{"compound": "ordered Ta0.1Nb0.9", "space_group": "No. 123", "system": "+1% (001) biaxial strain", "method": "rMS-RPBEl", "remark": "doubtful: the k-mesh, or the interpolation on it, may be too coarse", "DOS near EF (about ±0.2 eV) [states/eV per atom]": 1.609}
{"compound": "Co2IrLu3", "space_group": "No. 164", "method": "GAM", "magnetization M [μB/atom]": 0.09}